monoclinic yttrium scandium indium nitride (YSc2In3N6) in C2/m, monoclinic
functional: PBEsol
formation enthalpy: -0.9 eV atom⁻¹

InGa5P6 in Cm
functional: revPBE
remark: doubtful: it includes the strain energy of another functional's geometry
formation enthalpy: -0.4 eV atom⁻¹